crystal  case  theory  remark  ¹⁷O quadrupole coupling constant (C_Q) [MHz]  EFG asymmetry parameter η
melt-quenched amorphous InGaZnO₄ (quench rate 3 K/ps)  O atom (neighbours Ga at 1.82 Å (which has 4 O), Zn at 1.97 Å (3 O), Zn at 2.02 Å (5 O); 2.73 Å from the defect) at an O vacancy holding one H (charge +1; as H on metal; the missing O was bonded to 1 In, 1 Ga and 1 Zn; nearest metals In at 1.7 Å, Ga at 2.1 Å, Zn at 2.2 Å, Zn at 2.8 Å and Ga at 3.0 Å)  DFT-r2SCAN  such values missed their lab check; a learned potential made the glass  3.50  0.16